DFT results

## tetragonal Ti5ZnSb2 [I4/mcm], (101) face, 11.4 Å thick layer
SOGGA results
DOS within ~0.2 eV of EF: 1.117 states/eV per atom

## tetragonal ZrTiPdIn [P4mm], (110) face, 12.8 Å thick layer
PBEsol results
DOS within ~0.2 eV of EF: 0.970 states/eV per atom